optB88-vdW run on Mo2CoAg (#25) (remark: doubtful: it includes the strain energy of another functional's geometry) finished: formation energy from the elements = 0.39 eV per atom
rev-vdW-DF2 run on Li2ZrBr6 (#162) finished: formation energy from the elements = -1.75 eV per atom
PET-OMat-S (machine-learned potential) run on Hf2MnPt9 (#139) (remark: not the ground state) finished: formation energy from the elements = -0.85 eV per atom
PBEsol run on BaPd2Te4 (#11) finished: formation energy from the elements = -0.68 eV per atom
HSE06 run on Pb2H3Cl (#164) (remark: doubtful: it includes the strain energy of another functional's geometry) finished: formation energy from the elements = 0.08 eV per atom
HSE06 run on Au2CoSn (#216) (remark: doubtful: it includes the strain energy of another functional's geometry) finished: formation energy from the elements = -0.04 eV per atom
LDA run on MnCu2Sb (#225) (remark: doubtful: it includes the strain energy of another functional's geometry) finished: formation energy from the elements = 0.37 eV per atom
MACE-MPA-0 (machine-learned potential) run on SrMg2P2O8 (R-3) finished: formation energy from the elements = -2.86 eV per atom
vdW-DF-C09 run on BaPbAl4Se4Te4 (#21) finished: formation energy from the elements = -0.86 eV per atom
PET-MAD-S 1.6 (machine-learned potential) run on AsTlF6 (#148) finished: formation energy from the elements = -1.99 eV per atom
PBEsol+D3(BJ) run on BaHSeI (#186) (remark: doubtful: it includes the strain energy of another functional's geometry) finished: formation energy from the elements = -1.30 eV per atom
revTPSS run on ZrCuGa (P63/mmc) (remark: doubtful: it includes the strain energy of another functional's geometry) finished: formation energy from the elements = -0.49 eV per atom